{"compound": "LaOCl on GaGeTe", "method": "r2SCAN+rVV10 with HSE06 band edges", "remark": "this method failed a lab check: barrier for holes", "barrier height for holes going from GaGeTe to LaOCl [eV]": 2.77}
{"compound": "hexagonal CdSe(101̄0) covered by BeO(112̄0)", "method": "r2SCAN+rVV10", "work of separation [J/m2]": 0.274, "shortest film–substrate distance [angstrom]": 2.40, "dipole potential step across the interface [eV]": -0.394}
{"compound": "YPO₄(110) covered by Au(111)", "method": "r2SCAN+rVV10", "shortest film–substrate distance [angstrom]": 2.45, "dipole potential step across the interface [eV]": 0.324}
{"compound": "SiGe(110) covered by Mo(110)", "method": "r2SCAN+rVV10", "remark": "this method failed a lab check: work of separation", "work of separation [J/m2]": 3.73}
{"compound": "Sr/Ge(111) contact", "method": "r2SCAN with HSE06 band edges", "Schottky barrier to the conduction band [eV]": 0.648, "Schottky barrier to the valence band [eV]": 0.00486}
{"compound": "Fm-3m PbS(100) on Pnma BaCu2S2(100)", "method": "r2SCAN+rVV10 with HSE06 band edges", "barrier height for holes going from PbS to BaCu₂S₂ [eV]": 0.457, "barrier height for electrons going from BaCu₂S₂ to PbS [eV]": -1.13}
{"compound": "Sr(0001)/AlGaN₂(100) [wurtzite (11-20)] stack", "method": "r2SCAN+rVV10 with HSE06 band edges", "remark": "this method failed a lab check: a barrier's change between two metals on one substrate", "Schottky barrier to the conduction band [eV]": 1.98, "Schottky barrier to the valence band [eV]": 2.40}
{"compound": "monoclinic InGa₂N₃", "space_group": "Cm, #8", "method": "r2SCAN+rVV10", "magnetic moment per atom [Bohr magnetons per atom]": 0.0}
{"compound": "P-62m TaN(10-10) on R-3 ZnTiO3(0001)", "method": "r2SCAN+rVV10", "shortest film–substrate distance [angstrom]": 1.95, "dipole potential step across the interface [eV]": 0.507}
{"compound": "P-43n Ag3PO4(110) on F-43m InAs(110)", "method": "r2SCAN+rVV10", "work of separation [J/m2]": 1.04, "shortest film–substrate distance [angstrom]": 2.20, "dipole potential step across the interface [eV]": -0.283}
{"compound": "WSe2 on HfSSe", "method": "r2SCAN+rVV10 with HSE06 band edges", "remark": "this method failed a lab check: barrier for holes", "barrier height for holes going from HfSSe to WSe₂ [eV]": -0.932}
{"compound": "LiCoO₂(0001) covered by Rb₂Se(111)", "method": "r2SCAN+rVV10", "work of separation [J/m2]": 0.911, "shortest film–substrate distance [angstrom]": 2.75, "dipole potential step across the interface [eV]": -0.338}